Calculated properties

Task: estimate the PBEsol+DMFT result for Co3Cu2Ni (C2/m, No. 12) (at the lattice parameters of Co3Cu2Al).
Answer: largest lasting moment of a d shell in the paramagnet 1.102 μB, largest instantaneous moment of a d shell 1.698 μB and mass enhancement of the quasiparticles 3.015

Task: estimate the GGA-PBEsol result for RaVF6 (R-3m).
Answer: net magnetic moment 0.12 μB/atom

Q: What does r²SCAN give for Zr3TaSn2 (P-3m1)?
A: The lattice constant a is 4.968 Å, the lattice constant c is 5.971 Å, the density is 9.005 g/cm³ and the mean distance to the nearest neighbour is 2.921 Å.

Q: What does HSE06+D3 give for C5H9Br4Hg2NO2 (P1)?
A: The calculated smallest direct gap is 4.200 eV and the hole mass (harmonic mean over directions) is 1.577 m_e.

Task: estimate the LDA result for Mn3Pt (Pm-3m, No. 221) (remark: not the ground state).
Answer: net magnetic moment 0.21 μB/atom

Q: What does OFR2 give for Ni5SnP (P4/mmm)?
A: The density of states within about 0.2 eV of the Fermi level is 0.589 states/eV per atom.

Task: estimate the HSE result for La4PTe2Se (P2/m, No. 10).
Answer: lowest optical phonon at the zone centre (negative if imaginary) 65.87 cm⁻¹

Q: What does PET-OMAD-S (machine-learned potential) give for Cd2Al2SiGeO8F2 (C2) (-1.6% uniaxial strain along [010])?
A: The volume is 10.9 Å³/atom.

Task: estimate the GGA-PBEsol result for TaTi3C2Si2 (Pmm2, No. 25).
Answer: volume 13.5 Å³/atom

Task: estimate the sX-LDA result for AlBiSiS (P3m1).
Answer: calculated band gap 0.24 eV

Q: What does SevenNet-l3i5 (machine-learned potential) give for CaAgZnSi2 (F222, No. 22) (F222-ordered)?
A: The transverse speed of sound in a polycrystal is 2.365 km/s and the elastic Debye temperature is 297.6 K.

Q: What does BLYP give for CsInBiH (P3m1, No. 156) ((0001) plane strained biaxially by +2%)?
A: The volume is 39.0 Å³/atom.

Q: What does r²SCAN give for GaAl4PAs4 (R3m) (+2.25% shear strain between [1-100] and [11-20])?
A: The mean distance to the nearest neighbour is 2.421 Å, the shortest distance from Al to its first shell of neighbours is 2.375 Å and the longest distance from Al to its first shell of neighbours is 2.458 Å.

Task: estimate the GGA-PBEsol result for Cd3ZnSSe3 (P3m1, No. 156) (+1.5% [1-100] uniaxial strain, lateral dimensions fixed).
Answer: energy relative to the unstrained cell 1.021 meV/atom and uniaxial stress, positive in tension 1.084 GPa

Q: What does r2SCAN+D3(BJ) give for C10H4I2N4S4 (P21/c, No. 14) (remark: doubtful: it relaxed to a cell whose proportions differ from the given one's by over 8%)?
A: The hole mass (harmonic mean over directions) is 0.871 m_e.

Task: estimate the Stillinger-Weber (force field) result for Cd3Zn3SeTe5 (P3m1).
Answer: elastic constant C44 20.09 GPa, Poisson's ratio (Hill average) 0.310, longitudinal speed of sound in a polycrystal 3.724 km/s, transverse speed of sound in a polycrystal 1.954 km/s and elastic Debye temperature 209.4 K

Q: What does PET-OMAD-S (machine-learned potential) give for LiF2H (R-3m) (+4.5% biaxial strain in the (11-20) plane)?
A: The energy relative to the unstrained cell is 14.35 meV/atom and the mean in-plane stress, positive in tension is 5.666 GPa.

Task: estimate the r²SCAN result for Au4In2Sn (R-3m, No. 166).
Answer: density of states within about 0.2 eV of the Fermi level 0.290 states/eV per atom

Q: What does HSE06+D3(BJ) give for Sb2TeSeS (C2/m, No. 12)?
A: The calculated smallest direct gap is 0.247 eV.

Q: What does HISS give for Nb5WCo4 (P4/mmm) (+1.5% uniaxial strain along [001])?
A: The volume is 14.5 Å³/atom.

Q: What does WC give for Sc3FeO6 (Cmc21, No. 36) (FM spin arrangement)?
A: The calculated band gap is 1.43 eV.

Q: What does LDA give for Co3Ga (Fm-3m, No. 225)?
A: The net magnetic moment is 0.89 μB/atom.

Q: What does MACE-MPA-0+D3(BJ) (machine-learned potential) give for AsS2 (C2/m)?
A: The volume is 21.3 Å³/atom.

Q: What does LDA give for Sr6SnO8 (Fm-3m, No. 225)?
A: The volume is 16.6 Å³/atom.